| Crystal | Space group | System | Functional | Average outward movement of the atoms coordinating the defect site [Å] | Largest host-atom relaxation distance [Å] |
|---|---|---|---|---|---|
| orthorhombic Ti2NbMoAl12 | Pmmm | neutral aluminum vacancy (site 3 of 6), 32-atom cell | GGA-PBEsol | -0.055 | 0.167 |
| tetragonal AgCuIn4 | I422 | neutral indium-on-copper antisite defect, 24-atom cell | GGA-PBEsol | 0.127 | 0.143 |